First-principles data

At the r2SCAN level, centrosymmetric orthorhombic (Pbcn) HfO2 with Cr dopants on 12.5% of the metal sites and dopant-compensating vacancies on 3.12% of the O sites (no applied stress, one SQS realization with cell contents Hf28Cr4O62) (remark: not checked against measurements) shows a relative energy with respect to the ferroelectric Pca2_1 phase of 2.0 meV per formula unit.